{"formula": "VSnPtSe₆", "sg": "Cm, No. 8", "xc": "optB86b-vdW", "remark": "doubtful: it includes the strain energy of another functional's geometry", "ΔHf [eV atom⁻¹]": -0.42}
{"formula": "NiAl₂", "sg": "Fm-3m, No. 225", "xc": "HSE12+SOC", "min. optical phonon freq. at Γ (imag. as negative) [cm-1]": 271.8}